Formula, Space group, Method, Result
TeSe3O, "P1, triclinic", HSE, computed lowest direct bandgap 2.13 eV
InNb6O5(BO3)2, P-3m1, r²SCAN, crystal density 5.34 g/cm3; energy relative to the most stable decomposition products 177 meV per atom; cohesive energy (E_coh) 6.47 eV/atom; electronic DOS g(EF) 0.39 per eV per atom
Cs36TlBr39, "Pmm2, orthorhombic", r2SCAN+rVV10, B0 14 GPa
Ti2Ir2SnS, I-42d, r²SCAN, shear modulus of elasticity 59 GPa; tensile modulus 157 GPa